{"compound": "a-In-Zn-O (cation ratio In:Zn = 1:2)", "system": "In atom (bonded to 6 O; 2.98 Å from the defect) at interstitial H (charge -1; as a hydroxyl; nearest metals In at 2.6 Å, Zn at 2.7 Å, In at 2.8 Å, Zn at 2.8 Å and Zn at 2.9 Å)", "method": "HSE06 on r2SCAN geometries", "remark": "such values missed their lab check, which had only other elements; a learned potential made the glass; metals trap two of the electrons, and in HSE06 such forms are almost never as stable as charge +1; includes a lasting rearrangement of the glass", "nuclear quadrupole interaction constant C_Q(¹¹⁵In) [MHz]": -293}
{"compound": "α-quartz SiO2", "space_group": "P3221", "system": "Ge on Si's site next to interstitial O, charge -1, spin 1/2, about C1 symmetry, nucleus: O with 2 Si at 1.60 to 1.61 Å, 2.76 Å from the atom with the most spin", "method": "r2SCAN on HSE06 geometries", "remark": "in a test radical the isotropic part was over 25% off the all-electron value", "¹⁷O hyperfine coupling (Axx + Ayy + Azz)/3 [MHz]": -6.60, "anisotropic ¹⁷O hyperfine coupling constant b (A∥ = a + 2b) [MHz]": -1.80}
{"compound": "Σ83 (735)[11-2] symmetric tilt grain boundary in rock-salt TiC", "method": "r2SCAN", "remark": "not checked against measurements", "separation energy [J/m2]": 3.74}
{"compound": "BI/Mo(321) adsorption system", "method": "r2SCAN+rVV10//rev-vdW-DF2", "remark": "the same calculation in rev-vdW-DF2 missed its lab check; some starts fell apart, so it may be short-lived", "formation energy referenced to gas-phase BH3, HI and H2 [eV]": -2.67}
{"compound": "In-Ga-Zn oxide (amorphous, 1:3:2 metal atomic ratio)", "system": "O atom (neighbours Ga at 1.83 Å (which has 4 O), Zn at 1.93 Å (4 O), Zn at 1.96 Å (4 O); 2.37 Å from the defect) at interstitial H (charge 0; as H on metal; nearest metals Zn at 1.8 Å, Ga at 1.9 Å, Ga at 2.8 Å, Ga at 2.8 Å and Zn at 3.1 Å)", "method": "r2SCAN", "remark": "a learned potential made the glass; this form is never the stable one in HSE06", "s-orbital spin population in the atom's PAW sphere [electrons]": 0.004, "spin-up minus spin-down p occupancy of the atom's PAW sphere [electrons]": 0.190}
{"compound": "disordered RuO2 layer on Ru(0001), with 3.8 OH per nm² (a model of ruthenium's native oxide)", "system": "reaction Ru(tmm)(CO)3 → Ru(CO)3* + tmm* (Ru(tmm)(CO)3 = tricarbonyl(trimethylenemethane)ruthenium), 1.57 nm² supercell, gas pressure 10 Pa", "method": "transition-state theory on optB88-vdW//r2SCAN+rVV10", "remark": "r2SCAN+rVV10 missed its lab check on sticking probabilities; includes a change of the surface's moments; its electronic state is in doubt; one patch of a glass that a learned potential made; the adsorbed molecule has a nearly broken bond; with estimated vibrations", "decadic logarithm of the rate coefficient in s⁻¹ for reaction out of the adsorbed state at 250 °C": -0.8}
{"compound": "gaseous MoOClI", "system": "name: chloroiodooxomolybdenum", "method": "ωB97X-D3(BJ)", "Hirshfeld charge q(Mo) [e]": 0.66, "Hirshfeld charge q(O) [e]": -0.29, "Hirshfeld charge q(Cl) [e]": -0.22, "Hirshfeld charge q(I) [e]": -0.16, "Hirshfeld spin population ρ_spin(Mo)": 1.85, "Hirshfeld spin population ρ_spin(O)": -0.06}
{"compound": "amorphous Si3N4 film surface with NH2 and NH site densities of 4.3 and 4.3 nm⁻², respectively", "system": "PCl3 adsorbed, 1.16 nm² supercell, gas pressure 10 Pa", "method": "transition-state theory on rev-vdW-DF2//r2SCAN+rVV10", "remark": "not checked against measurements; one patch of a glass that a learned potential made; the adsorbed molecule has a nearly broken bond; the slab has a lower form", "lg θeq for molecular adsorption at 250 °C, with no reactions considered": -5.3}
{"compound": "In-Ga-Zn oxide (amorphous, 2:3:1 metal atomic ratio)", "system": "Ga atom (bonded to 4 O; 2.87 Å from the defect) at interstitial H (charge +1; as a hydroxyl; nearest metals Ga at 2.4 Å, In at 2.4 Å, Zn at 2.5 Å, Ga at 2.6 Å and Ga at 2.9 Å)", "method": "r2SCAN", "remark": "such values missed their lab check; a learned potential made the glass", "gallium-71 quadrupolar coupling C_Q [MHz]": -21.2, "electric field gradient asymmetry parameter": 0.05}
{"compound": "the gas-phase reaction Ge(NH2)(NMe2)3 → Ge(NMe2)3 + NH2", "method": "a collision-limit estimate on PBE0-D3(BJ)", "remark": "not checked against measurements", "common logarithm of an upper bound on the high-pressure-limit rate constant in s⁻¹ at 200 °C": -18.9, "common logarithm of an upper bound on the high-pressure-limit rate constant in s⁻¹ at 300 °C": -12.3, "common logarithm of an upper bound on the high-pressure-limit rate constant in s⁻¹ at 400 °C": -7.8}
{"compound": "amorphous HfO2 with 6.7 OH per nm²", "system": "reaction O-H* + HfCp2Cl2 → O-Hf(C5H5)2Cl* + HCl (HfCp2Cl2 = dichlorobis(cyclopentadienyl)hafnium) at a full inhibitor layer of (dimethylamino)trimethylsilane (bound by SiMe3(NMe2) + H* → SiC3H9* + C2H7N; 2.5 per nm²), less one molecule per cell,, 1.19 nm² cell, gas at 10 Pa", "method": "transition-state theory on rev-vdW-DF2//r2SCAN+rVV10", "remark": "not checked against measurements; from a constrained structure, not a true saddle; one patch of a glass that a learned potential made; with estimated vibrations", "log10(r_net / s⁻¹) per site at 150 °C, competing reactions neglected": -8.6, "log10(r_net / s⁻¹) per site at 250 °C, competing reactions neglected": -7.1, "log10(r_net / s⁻¹) per site at 350 °C, competing reactions neglected": -6.0}
{"compound": "bare W(110) versus amorphous Si3N4 with surface densities of 4.3 nm⁻² NH2 and 4.3 nm⁻² NH", "system": "initial uptake of SiH3(NSi2H6) with no inhibitor, p_precursor = 10 Pa", "method": "transition-state theory on r2SCAN+rVV10 (no better than guessing on published processes)", "remark": "this method missed its lab check on sticking probabilities; first steps on ideal surfaces, not a film's selectivity; one patch of a glass that a learned potential made; the slab has a lower form; this approach missed its lab check on selectivity; uptake on Si3N4 may be too low; uptake on W(110) may be too high", "log10 uptake rate on W(110) minus log10 uptake rate on Si3N4 at 150 °C": 9.0, "log10 uptake rate on W(110) minus log10 uptake rate on Si3N4 at 250 °C": 8.3, "log10 uptake rate on W(110) minus log10 uptake rate on Si3N4 at 350 °C": 7.8}
{"compound": "gas-phase reaction Ru(allyl)2(cod) → Ru(allyl)2 + cod", "system": "cod: 1,5-cyclooctadiene", "method": "ωB97M(2)//PBE0-D3(BJ)", "remark": "not checked against measurements; far from the other functionals; a ground state's spin is unsure", "bond dissociation enthalpy (BDE) at 298 K [kJ mol⁻¹]": 277.6}
{"compound": "gas-phase ion-pair formation e⁻ + InBr3(NCMe) → InBr2(NCMe)⁺ + Br⁻ + e⁻", "system": "NCMe: acetonitrile", "method": "r2SCAN-D4//ωB97X-D3(BJ)", "remark": "not checked against measurements", "thermochemical threshold at 0 K [eV]": 6.64}
{"compound": "the gas-phase dissociation NbF3 → NbF2 + F", "method": "r2SCAN-D4//ωB97X-D3(BJ)", "remark": "not checked against measurements; a ground state's spin is unsure", "bond dissociation energy D_0 [eV]": 5.74}
{"compound": "H-covered Si(001)-2×1", "system": "reaction SiHCl3(g) + H* → SiHCl2* + HCl(g) (exchange with a surface group; the two bonds swap partners) at a surface Si atom, periodic surface cell, 2.36 nm²", "method": "HSE06-D3(BJ)//r2SCAN+rVV10", "remark": "not checked against measurements", "adsorption energy of the reactant before it reacts (negative values mean binding) [eV]": -0.46, "energy of the separated products relative to the separated reactants [eV]": 0.33, "ΔE_rxn from the separated reactants to the adsorbed products, prior to desorption [eV]": 0.15, "desorption energy of the volatile product [eV]": 0.18}
{"compound": "fourth transition state in the aqueous cleavage of the Si-O bond of Si(OH)2F-OSiH3 (a cluster model of SiO2) by NH3", "system": "3 further explicit waters, etchant at 1 mol/L, associative path; at this point: Si-O breaks", "method": "B3LYP-D4/C-PCM", "r(Si–O_leaving) [angstrom]": 2.253, "absolute value of the imaginary frequency [cm-1]": 87}
{"compound": "gaseous SiMe3(nPr)⁺", "system": "doublet, cation of: trimethyl(propyl)silane", "method": "ωB97X-D3(BJ)", "min. Si-C distance (centre to ligand) [angstrom]": 1.841, "largest Si–C separation between centre and ligand [angstrom]": 2.214, "smallest C–Si–C bond angle [°]": 99, "largest carbon–silicon–carbon bond angle [°]": 117}
{"compound": "an isolated pair of neutral Hf and Re atoms", "system": "lowest electronic state found, head-on collision, by centre-of-mass energy", "method": "scalar-relativistic ωB97M-V", "remark": "not checked against measurements", "minimum internuclear distance at a collision energy of 300 eV [angstrom]": 0.973, "minimum internuclear distance at a collision energy of 1000 eV [angstrom]": 0.753, "minimum internuclear distance at a collision energy of 3000 eV [angstrom]": 0.575}
{"compound": "wurtzite GaN", "system": "F(i), charge 0, spin 1/2, about Cs symmetry, nucleus: N with 4 Ga at 1.93 to 1.97 Å, 2.72 Å from the atom with the most spin", "method": "HSE06", "remark": "this charge is never the stable one", "¹⁴N principal hyperfine coupling constant (smallest in magnitude) [MHz]": 10.4, "intermediate-magnitude principal value of the ¹⁴N hyperfine tensor [MHz]": 10.5, "largest-magnitude principal component of the nitrogen-14 hyperfine interaction [MHz]": 23.3, "core polarisation term of the ¹⁴N isotropic HFCC [MHz]": -4.12}
{"compound": "pair of bare Cu(111) and, as its reference, amorphous SiO2 with 4.1 OH/nm²", "system": "initial uptake of HfI4 after the inhibitor acetylacetone (enol) (100 Pa; a layer with a one-molecule gap in each cell wherever it stays), p_precursor = 10 Pa", "method": "transition-state theory on r2SCAN+rVV10 (no better than guessing on published processes)", "remark": "this method missed its lab check on sticking probabilities; first steps on ideal surfaces, not a film's selectivity; one patch of a glass that a learned potential made; the reference surface relaxed to a lower form; the slab has a lower form; this approach missed its lab check on selectivity; uptake on Cu(111) may be too high", "log10 uptake rate on Cu(111) minus log10 uptake rate on SiO2 at 150 °C": 0.0, "log10 uptake rate on Cu(111) minus log10 uptake rate on SiO2 at 250 °C": 0.0, "log10 uptake rate on Cu(111) minus log10 uptake rate on SiO2 at 350 °C": 0.0}
{"compound": "amorphous Ga-Zn oxide (Ga:Zn = 1:5)", "system": "O atom (bonded to 2 Ga and 2 Zn; 3.23 Å from the defect) at an O vacancy holding one H (charge -1; as H on metal; the missing O was bonded to 4 Zn; nearest metals Zn at 1.4 Å, Zn at 1.6 Å, Zn at 1.8 Å, Zn at 2.2 Å and Zn at 3.6 Å)", "method": "LAK on r2SCAN geometries", "remark": "such values missed their lab check; a learned potential made the glass; metals trap two of the electrons, and in HSE06 such forms are almost never as stable as charge +1", "C_Q(¹⁷O) [MHz]": 2.21}
{"compound": "3C-SiC", "system": "N(C)", "method": "r2SCAN with HSE06 band edges", "remark": "a further charge may be stable; this method missed its lab check", "highest stable defect charge state [e]": 1, "lowest stable charge state [e]": 0.00}
{"compound": "Ir(c-CCHCHCHCH)(CH2CHCHCH2) adsorbate on the (211) facet of Ir", "method": "RPBE//rev-vdW-DF2", "remark": "the same calculation in rev-vdW-DF2 missed its lab check", "formation energy E_f with respect to solid iridium and gaseous CH4 and H2 [eV]": 9.02}
{"compound": "pristine W(110)", "system": "reaction Mo(NMe2)4 → Mo(NMe2)3* + NMe2* (Mo(NMe2)4 = tetrakis(dimethylamido)molybdenum) at a full inhibitor layer of butanethiol (bound by BuSH → C4H9* + S* + ½ H2; 2.7 per nm²), less one molecule per cell,, simulation cell cross-section 1.48 nm²", "method": "optB88-vdW//r2SCAN+rVV10", "remark": "not checked against measurements; the inhibitors move aside, over an unknown barrier; the top may be a constrained point on the way into the layer", "transition-state energy relative to the separated reactants [eV]": 0.09, "ΔE‡ shift of the TS level by the inhibitor (inhibited − uninhibited, best site on each) [eV]": 4.25}
{"compound": "pristine NiSi(010) in the Pnma setting with b as the smallest lattice parameter", "system": "N atom (in C6H18N3Si; bonded to 2 C and Si; N-C 1.47 to 1.48 Å, N-Si 1.79 Å) of reacted SiH(NMe2)3 (split into C6H18N3Si (on Si) and H (on Ni)), adsorbate coverage of 0.89 per nm²", "method": "RPBE ΔSCF on r2SCAN+rVV10 geometries", "remark": "not checked against measurements; the thin slab distorts; the surface is metastable, as it has a lower form; other products may be lower", "ΔEB(N 1s) relative to gas-phase 3DMAS (N bound to 2 C and Si), with Φ of the adsorbate-free surface added to the adsorbate's EB [eV]": 0.21}
{"compound": "the gas-phase dissociative ionization e⁻ + GaMe(OH)2 → Ga(OH)2⁺ + CH3 + 2 e⁻", "method": "B2GP-PLYP-D3(BJ)//ωB97X-D3(BJ)", "remark": "not checked against measurements", "thermochemical threshold at 0 K [eV]": 10.94}
{"compound": "Si0.5Ge0.5(100)-(2×1), with one H on each dimer atom", "system": "reaction Si-H* + SiH4 → Si-SiH3* + H2, 1.22 nm² cell, gas at 10 Pa", "method": "transition-state theory on optB88-vdW//r2SCAN+rVV10", "remark": "r2SCAN+rVV10 missed its lab check on sticking probabilities; one random arrangement of the alloy; other bonds change too; with estimated vibrations", "decadic logarithm of the rate coefficient in s⁻¹ for reaction out of the adsorbed state at 250 °C": -8.2}
{"compound": "In-Ga-Zn oxide (amorphous, 1:3:6 metal atomic ratio)", "system": "Zn atom (bonded to 4 O; 3.62 Å from the defect) at interstitial H (charge -1; as H on metal; nearest metals Zn at 1.7 Å, In at 1.9 Å, Zn at 2.8 Å, Zn at 2.9 Å and Zn at 3.2 Å)", "method": "r2SCAN", "remark": "not checked against measurements; a learned potential made the glass; usually not the lowest form at this charge; without the cell's charged background, about 0.2 eV higher per unit of positive charge; with the core hole its sign may differ", "initial-state Zn 1s core-level shift (CLS) from the mean Zn binding energy in the defect-free film [eV]": 0.02, "initial-state zinc 1s core-electron binding energy minus that of the same atom without the defect [eV]": -0.05}
{"compound": "amorphous Si36O75H6 cell representing SiO2 with one OH per six silicon atoms", "system": "reaction Si-OH + NH3 → Si-NH2 + H2O of one molecule with one Si-OH bond, attack at Si with 4 O nearest neighbors, breaking a typical 1.61 Å bond to O, which has 1 H and 1 Si as neighbors and a bond angle of 125°", "method": "r2SCAN on r2SCAN+rVV10 geometries", "remark": "barely checked against measurements; the glass is a bond-switching model; probably about 0.2 eV too low, to judge by coupled cluster on molecules", "relative TS energy ΔETS (w.r.t. the gas-phase reactant and guest-free glass) [eV]": 1.47, "activation energy Ea from the lowest-energy pre-reaction state at the bond [eV]": 1.39}
{"compound": "amorphous TiO2 with 4.1 OH per nm²", "system": "reaction [C2H5O]* + HfCl4 → Cl* + [C2H5O]HfCl3 at a full inhibitor layer of ethanol (bound by EtOH + OH* → C2H5O* + H2O; 4.1 per nm²), less one molecule per cell,, 1.46 nm² cell", "method": "ωB97M-V//r2SCAN+rVV10", "remark": "not checked against measurements; in the adsorbed product the ligand only bridges to the surface; one patch of a glass that a learned potential made", "reaction energy with the products still adsorbed, referenced to the separated reactants [eV]": -1.98}
{"compound": "gaseous BMe(OSiH3)", "system": "name: methyl(siloxo)boron", "method": "ωB97M-V//ωB97X-D3(BJ)", "remark": "not checked against measurements", "adiabatic EA (anion rearranges during geometry optimization) [eV]": 1.84}